DFT results

Calculations on an O atom (of a hydroxyl; neighbours In at 2.12 Å (which has 6 O), In at 2.14 Å (6 O); H at 0.980 Å; 0.98 Å from the defect) at interstitial H (charge +1; as a hydroxyl; nearest metals Ga at 2.5 Å, Ga at 2.5 Å, In at 2.7 Å, In at 2.7 Å and In at 3.0 Å) in a-InGaZnO₄ model prepared by cooling at 3 K/ps with LAK ΔSCF on r²SCAN geometries (remark: a learned potential made the glass; without the cell's charged background, about 0.2 eV higher per unit of positive charge) yield a core-level O 1s binding-energy shift (relative to its element's mean in the defect-free film) of 1.45 eV.